Formula & Symmetry & Functional & Bulk modulus K [GPa] & experiment \\
\hline
SnTaNbO$_6$ & Cc & r²SCAN & 114 & - \\
TiNbBe4 & F-43m & r²SCAN & 140 & - \\
Y$_2$Hf$_2$N$_3$ & C2/m & r2SCAN+rVV10 & 170 & - \\
LaFeTeO$_6$ & P$\bar{3}$1c & r2SCAN+U & 140 & - \\
Cd$_4$TeSe$_3$ & Pmm2 & r²SCAN & 48 & - \\
Sc3PTe3 & P21/m & r2SCAN+rVV10 & 52 & - \\
Pd$_3$Sn$_2$Sb & Cmcm & r2SCAN+rVV10 & 124 & - \\
kappa-Al$_2$O$_3$ & - & r²SCAN & 223 & Al2O3 (phase not stated): bulk modulus 254 GPa (298 K, adiabatic) \\
NbPd6Cd & P4/mmm & r²SCAN & 176 & - \\
Zr$_6$AlTe$_2$ & P$\bar{6}$2m & PBEsol & 118 & - \\
spinel CuCr$_2$S$_4$ & - & r²SCAN & 97 & - \\
Rh3AuZn4 & Pmmm & r²SCAN & 181 & - \\